DFT results

Task: estimate the HSE06 on r2SCAN geometries result for an O atom (neighbours Ga at 1.85 Å (which has 5 O), Zn at 1.97 Å (4 O), Zn at 2.02 Å (4 O), In at 2.25 Å (4 O); 2.87 Å from the defect) at an O vacancy (charge 0; the missing O was bonded to 2 In and 1 Ga; nearest metals In at 1.5 Å, In at 1.6 Å, Ga at 2.9 Å, Ga at 3.1 Å and In at 3.4 Å) in In-Ga-Zn oxide (amorphous, 3:1:2 metal atomic ratio) (remark: such values missed their lab check; a learned potential made the glass; it may ionize in a larger cell; includes a lasting rearrangement of the glass).
Answer: quadrupole coupling C_Q of ¹⁷O 3.35 MHz and field-gradient asymmetry η 0.67

Q: What does r2SCAN meta-GGA give for an O atom (bonded to 1 In and 3 Zn; 2.98 Å from the defect) at an O vacancy (charge 0; the missing O was bonded to 1 In, 1 Ga and 1 Zn; nearest metals In at 1.7 Å, Zn at 2.0 Å, Ga at 2.1 Å, Zn at 2.8 Å and Ga at 3.1 Å) in amorphous InGaZnO4 quenched at 3 K/ps (remark: such values missed their lab check; a learned potential made the glass; it may ionize in a larger cell)?
A: The quadrupole coupling C_Q of ¹⁷O is -3.60 MHz and the field-gradient asymmetry η is 0.54.